Calculated properties

Compound  Symmetry  Method  Result
Ir2Si  Pnma  DFT-r2SCAN  density of states at the Fermi energy including spin-orbit interaction 0.46 per eV per atom; spin-orbit-corrected cohesive energy E_coh 6.27 eV/atom
orthorhombic Au2Y2Si3  Cmcm, no. 63  DFT-r2SCAN  density of states at the Fermi energy including spin-orbit interaction 0.26 per eV per atom